First-principles data

fluorine interstitial (F_i) in a-InGaZnO₄ quenched at a rate of 270 K/ps / DFT (r2SCAN) (remark: a learned potential made the glass; not checked against measurements; a lower hop is often missed; one hop doesn't show how mobile it is) / standard deviation over sites of the lowest single-hop barrier (charge -1, F moves to another place): 0.52 eV
H_i defect in amorphous In-Al oxide, cation ratio In:Al = 2:1 / DD-PBE0 (remark: a learned potential made the glass; not checked against measurements) / standard deviation over sites of the lowest single-hop barrier (charge +1, the proton moves to another O): 0.21 eV